{"compound": "rhombohedral Ce2Ir3Cu", "space_group": "No. 166", "method": "DFT (r2SCAN)", "intensity reflection coefficient at 450 nm [%]": 60, "intensity reflection coefficient at 550 nm [%]": 60, "intensity reflection coefficient at 633 nm [%]": 60, "intensity reflection coefficient at 650 nm [%]": 61}
{"compound": "Zr2Pt3CuSi4", "space_group": "P-4m2", "method": "DFT (r2SCAN)", "ΔE_f [eV atom⁻¹]": -0.89}
{"compound": "trigonal LiCdMoF6", "space_group": "No. 163", "method": "r2SCAN+U", "hole eff. mass (ab plane) [m_0]": 8.3, "m_h* along c [m_0]": 12}
{"compound": "monoclinic Li4VI6F", "space_group": "No. 8", "method": "r2SCAN+U+rVV10", "⟨V_Bader⟩(Li) [Å³]": 3.9, "⟨V_Bader⟩(V) [Å³]": 11.7, "⟨V_Bader⟩(I) [Å³]": 48.9, "⟨V_Bader⟩(F) [Å³]": 17.4}
{"compound": "triclinic PbMnNpO5", "space_group": "No. 2", "method": "r2SCAN+U", "electron density-of-states effective mass [m_0]": 4.0, "N_c at room temperature [cm^-3]": 2e+20, "energy offset of the next same-spin conduction band [eV]": 0.01, "energy separation to the opposite-spin conduction band minimum [eV]": 0.29, "effective mass of a hole (m*_h) [m_0]": 6.3, "density of states effective mass of holes [m_0]": 5.6}
{"compound": "tetragonal MgHf4Rh5", "space_group": "No. 123", "method": "DFT (r2SCAN)", "avg. Bader charge (Mg) [e]": 1.57, "avg. Bader charge (Hf) [e]": 1.64, "avg. Bader charge (Rh) [e]": -1.62}
{"compound": "hexagonal YZrNi4Ga2", "space_group": "No. 187", "method": "DFT (r2SCAN)", "remark": "metallic, and in good metals electrons carry most of the heat", "electron thermal conductivity k_e at room temperature (WF law) [W/m-K]": 28, "ratio of bulk to shear moduli (K/G)": 2.47, "longitudinal speed of sound [km s⁻¹]": 5.16, "S-wave velocity V_S [km s⁻¹]": 2.65, "average sound velocity [km s⁻¹]": 2.97, "Θ_D [K]": 356, "κ_ph,min [W/m-K]": 0.95}
{"compound": "rhombohedral K4ZnU3N8", "space_group": "No. 166", "method": "DFT (r2SCAN)", "hole eff. mass (ab plane) [m_0]": 1.2, "m_h* along c [m_0]": 9.3}